Simulation summary

With DFT-r2SCAN, we obtain for a regular Si-Si bond near the interface of SiO2 on Si(001) (model 3) (1.6 Å into the Si from interface 1, total charge 0, reaction: Si-Si + NH3 → Si-NH2 + H-Si) (remark: one path at one site in one model; more than one step, with one saddle converged; not checked against measurements) a transition-state energy, E_TS, with the bare neutral site and NH3 in the gas phase as the energy zero of 2.72 eV.
With HISS, we obtain for a regular arsenic-arsenic bond near the interface of Al2O3 with the arsenic-terminated (001) face of In0.5Ga0.5As (1.2 Å into the In0.5Ga0.5As from interface 1, the upper As-terminated (001) face of In0.5Ga0.5As against Al2O3, total charge 0, reaction: among the atoms of As-As + NH3, a step that breaks As-Al, O-Al and N-H and forms As-H) (remark: one path at one site in one model; a more direct path may be much lower; not checked against measurements) a transition-state energy, E_TS, with the bare neutral site and NH3 in the gas phase as the energy zero of 1.07 eV.